Computed values

Formula  Symmetry  Case  Functional  Calculated band gap [eV]
Pb2Cu2OF6  P1  -  r²SCAN  0.69
BaF6KY  F-43m  -  r²SCAN  6.96
BaB2Se6  Cmce  -  HSEsol  2.62
LaMnO6Te  C2/c  -  r²SCAN  1.19
H4MnNaO4  P-1  -  r2SCAN+U+rVV10  1.66
Cl2H6N2Ni  C2/m  -  HSE06+D3  4.37
K3P  P63/mmc  -  GW (G₀W₀@r2SCAN)  1.05
CaO3Po  P63  -  HSE  5.44
BaSb5Ti3  P6/mmm  no spin  r²SCAN  0.00
Cl6IP  P-421m  -  HSE  3.26
Al2Li3O12P3  P1  -  HSE  7.07
AlLa2LuO6  C2/m  -  HSE  5.38
CsKPt3Se4  Cmme  -  HSE  1.91
Ba2Nb3O10Rb  Cmcm  -  evGW0  3.22
IrF3  R-3c  -  r²SCAN  1.66
Ac2CsCuSe6  C2/m  -  HSE  1.53
Ca6MoO12W  P-1  -  HSE  3.95
Cs4F6Sn  C2  -  r2SCAN+rVV10  4.45
H5PdRb3  P4/mbm  -  HSE  3.80
K3P7S19  P1  -  HSE  2.71
BaCs2Te2  Ibam  -  r2SCAN+rVV10  2.37
Cu2HgSiS4  Pmn21  -  HSE  1.68
BeCaF6K2  Fm-3m  -  HSE  9.51
InO8RbSe2  R-3  -  HSE  5.11